Crystal & Symmetry & System & Theory & Result \\
\hline
Pt$_{2}$ZrSSe$_{5}$ & P3m1, no. 156 & under uniaxial strain of +2.25% in the [0001] direction & MS-B86bl & density of states within about 0.2 eV of the Fermi energy 0.101 states/eV per atom \\
CaLa2Ga3 & P4/mmm & +2.4% uniaxial strain along [001], other dimensions held & BEEF-vdW & density of states within about 0.2 eV of the Fermi energy 0.834 states/eV per atom; total energy per atom referenced to zero strain 2.284 meV/atom; uniaxial stress (+ tensile, − compressive) 1.325 GPa \\